Computed values

At the MACE-MPA-0 (machine-learned potential) level, trigonal ordered In₀.₅Ga₀.₅Sb [P3m1] shows a formation enthalpy of -0.1 eV per atom.
At the r²SCAN level, HfTi3Si8 [Imm2] (remark: doubtful: it includes the strain energy of another functional's geometry) shows a formation enthalpy of -0.5 eV per atom.
According to PBE+D3(BJ), WMo2VS8 [Imm2] has a formation enthalpy of -1.0 eV per atom.
According to LDA, tetragonal GeSb₂S₄ [I4̄m2] (remark: doubtful: it includes the strain energy of another functional's geometry) has a formation enthalpy of -0.3 eV per atom.
At the PBE level, orthorhombic GeSiCSn [Pmm2] shows a formation enthalpy of 0.5 eV per atom.
According to LAK, tetragonal AlGe₂TaO₆ [P4/mmm] (remark: doubtful: it includes the strain energy of another functional's geometry) has a formation enthalpy of -2.1 eV per atom.
According to PBEsol, rhombohedral MgPbSeTe [R3m] has a formation enthalpy of -0.7 eV per atom.
At the PBE level, cubic NiHfGe [F4̄3m] shows a formation enthalpy of -0.7 eV per atom.
According to WC, YGaPb [P-62m] (remark: doubtful: it includes the strain energy of another functional's geometry) has a formation enthalpy of -0.4 eV per atom.
According to MACE-MPA-0 (machine-learned potential), hexagonal ordered W₀.₅Mo₀.₅S₂ [P6̄m2] (remark: doubtful: it includes the strain energy of another functional's geometry) has a formation enthalpy of -0.8 eV per atom.
At the PBE+D3 level, tetragonal ordered Ga₀.₈Al₀.₂Sb₀.₂As₀.₈ [I4̄m2] shows a formation enthalpy of -0.3 eV per atom.
According to SevenNet-l3i5 (machine-learned potential), tetragonal GeSc₂Te₄ [I4̄m2] has a formation enthalpy of -0.8 eV per atom.
According to PBE, trigonal Cd₅PbSe₆ [P3m1] has a formation enthalpy of -0.6 eV per atom.
At the r2SCAN+rVV10 level, orthorhombic WIrO₅ [Amm2] (remark: doubtful: it includes the strain energy of another functional's geometry) shows a formation enthalpy of -1.5 eV per atom.
According to MACE-MPA-0+D3(BJ) (machine-learned potential), MgZn2O3 [P63mc] has a formation enthalpy of -2.0 eV per atom.
At the vdW-DF2 level, rhombohedral LuScO₃ [R3̄c] (remark: doubtful: it includes the strain energy of another functional's geometry) shows a formation enthalpy of -3.7 eV per atom.
According to WC, trigonal Ga₅InAs₃Sb₃ [P3m1] has a formation enthalpy of -0.2 eV per atom.
At the PBEsol level, hexagonal Cu₂Nb [P6₄22] (remark: doubtful: it includes the strain energy of another functional's geometry) shows a formation enthalpy of 0.2 eV per atom.
According to PBEsol, monoclinic Co₃PtGe₂Si₂ [Pm] has a formation enthalpy of -0.5 eV per atom.
At the r²SCAN level, orthorhombic CuInO [Cmme] (remark: doubtful: it relaxed to a cell whose proportions differ from the given one's by over 8%) shows a formation enthalpy of -0.5 eV per atom.
According to PBEsol, monoclinic Ru₃CoGe₂Si₂ [Pm] has a formation enthalpy of -0.4 eV per atom.
According to vdW-DF-cx, trigonal NbSi₃C₂Ge₂ [P3m1] has a formation enthalpy of 0.1 eV per atom.
According to rev-vdW-DF2, rhombohedral ZnPbO₂ [R3̄m] has a formation enthalpy of -1.2 eV per atom.
According to PBE+D3(BJ), Li2PbSiO4 [Pmmm] has a formation enthalpy of -1.7 eV per atom.